Calculated properties

| crystal | symmetry | theory | result | observed |
|---|---|---|---|---|
| SnGaRh₄Ba₂ | #164 | r²SCAN+rVV10 | density ρ 7.54 g/cm³; energy relative to competing phases 65 meV per atom; cohesive energy per atom 4.76 eV atom⁻¹; density of states at the Fermi level 0.35 per eV per atom | - |
| AgFeS₂O₈ | #12 | DFT-r2SCAN | net magnetic moment μ 0.0 μB per atom | - |
| ScMnO₃ | #185 | r²SCAN+U | largest local moment 3.24 Bohr magnetons; magnetization 0.28 T; magnetic energy difference ΔE = E_other − EFM (lowest-energy other order) -61 meV per magnetic atom | ordered moment = 4 μB (hexagonal, for Mn, 4.2 K, approximate) |
| Cs2TlF5 | C2/m | DFT-HSE06 | theoretical E_gap 5.0 eV | - |
| KZn2Sb2 | I4/mmm | linear response in PBEsol | electron-phonon interaction constant λ 0.44 | - |
| AuRbTe₂ | #127 | DFT-r2SCAN | net magnetic moment μ 0.0 μB per atom | - |
| InCd₂AgS₄ | #8 | HSEsol | theoretical E_gap 1.2 eV | - |
| CdMgCaAs₂ | #156 | DFT-r2SCAN | density ρ 4.58 g/cm³; energy relative to competing phases -6 meV per atom; cohesive energy per atom 3.07 eV atom⁻¹ | - |